Computed values

## Zr$_2$HfSe$_6$ [P$\bar{1}$, No. 2], Bi incorporated on the Hf sublattice, on 1 of 4 sublattice sites
rev-vdW-DF2 results
remark: doubtful: it includes the strain energy of another functional's geometry
substitutional energy: 3.75 eV

## titanium monosilicide (TiSi), film with its surfaces parallel to the (100) planes, thickness ~7 Å, V replacing the outermost Ti atoms
DFT (LDA) results
density of states N(E) averaged over approximately E$_F$ ± 0.2 eV: 0.921 states/eV per atom
largest local magnetic moment (spin contribution): 0.001 μB

## GeSc$_2$Se$_2$Te$_2$(1 0 0) slab [Imm2, No. 44], 8.3 Å thick film
DFT-PBE results
IP: 4.37 eV

## Ta3Nb [Fm-3m]
DFT-PBEsol results
ρ: 14.96 g/cm3
avg. NN distance r$_{NN}$: 2.840 Å
a-axis lattice constant: 6.559 Å
average distance from Ta to its 8 nearest neighbors: 2.840 Å
average distance from Nb to its 8 nearest neighbors: 2.840 Å

## Bi$_2$AuAgK$_4$ [C2/m, No. 12]
HSE06@PBE results
calculated E$_{gap}$: 1.32 eV

## magnesium germanium nitride (MgGeN$_2$) [P3m1, No. 156], (11$\bar{2}$0) surface plane, 9.6 Å thick film
MACE-MPA-0 (machine-learned potential) results
surface formation energy: 1.24 J/m2

## Cs2TeBr3Cl3 [Fmm2]
DFT-PBEsol results
bulk modulus B$_0$: 11 GPa

## Sn2Sb4S3Te5 [Pm]
DFT (LDA) results
mean atomic volume: 28.3 Å^3/atom

## Ni3Sn4 [C2/m], (001) surface, 15.3 Å film
DFT (LDA) results
remark: doubtful: it includes the strain energy of another functional's geometry
surface formation energy: 1.14 J/m2

## AlGa$_3$N$_3$P(0 1 0) slab [Cm, No. 8], 5.0 Å thick film
DFT (LDA) results
IP: 5.61 eV

## C49 HfSi2 [Cmcm], (001) surface, 5.5 Å film
DFT-PBE results
density of states N(E) averaged over approximately E$_F$ ± 0.2 eV: 0.439 states/eV per atom

## Al$_2$ZnNiZr$_2$(0 1 0) slab [C2/m, No. 12], 5.7 Å thick film
PET-OMat-S (machine-learned potential) results
surface formation energy: 1.69 J/m2